Computed values

## t-HfO2 (101) slab in vacuum (P42/nmc, 6 cation layers), indexed on a 3.6 × 3.6 × 5.2 Å cell, bare, doped with 1 La for Hf and 1 interstitial H per 45 Å² cell, dopants in the outermost cation layer
r2SCAN on r2SCAN+rVV10 geometries results
remark: the same calculation in r2SCAN+rVV10 missed its lab check; the doped film is only metastable; the doped film is only metastable with the dopants in the middle
E_seg vs. slab center (negative favors segregation): -3.038 eV per La